First-principles data

Mo-decorated Σ11 (113)[1-10] STGB of FCC Cu (replacing Cu, 3.14 solute atoms per nm²) was studied in PBEsol (remark: the functionals differ on the solute's moment), where its local magnetic moment on the Mo solute equals 0.00 Bohr magnetons.